Within TASK, a •N≡Ga3 dangling bond with the N replaced by O, near the interface of Si3N4 on polar-face GaN (depth 1.1 Å in the GaN, N-polar (000-1) face against Si3N4, interface 2) (remark: one site in one model; shallow levels aren't counted; the carrier is trapped on other atoms nearby) is found to have a thermodynamically stable charge state for E_F at the GaN valence band maximum of 1 e and a stable charge state for the Fermi level at the GaN conduction band minimum of 0.00 e.

S on N's site with added H near the interface of Al2O3 on GaN(0001) (depth 4.1 Å in the GaN, Ga-polar (0001) face against Al2O3, interface 1) was studied in r2SCAN meta-GGA (remark: one site in one model; shallow levels aren't counted; its depth differs with its charge), where its thermodynamically stable charge state for E_F at the GaN valence band maximum equals 2 e and its stable charge state for the Fermi level at the GaN conduction band minimum equals 0.00 e.

Within HISS, V_Ga near the interface of SiO2 on the polar faces of GaN (5.9 Å inside GaN from its Ga-polar (0001) interface with SiO2 (interface 1), bonded to 4 N) (remark: one site in one model; shallow levels aren't counted; the defect moves or rebonds away from this site; a broken-symmetry spin state) is found to have a thermodynamically stable charge state for E_F at the GaN valence band maximum of 4 e and a stable charge state for the Fermi level at the GaN conduction band minimum of -3 e.

Within HISS, an interfacial N dangling bond backed by three Ga, with F added, in Al2SiO5/GaN(0001) (depth 1.2 Å in the GaN, N-polar (000-1) face against Al2SiO5, interface 2) (remark: one site in one model; shallow levels aren't counted; a lower structure may be missing; the passivant doesn't stay bonded at the defect; the defect moves or rebonds away from this site; its depth differs with its charge) is found to have a thermodynamically stable charge state for E_F at the GaN valence band maximum of 0.00 e and a stable charge state for the Fermi level at the GaN conduction band minimum of -2 e.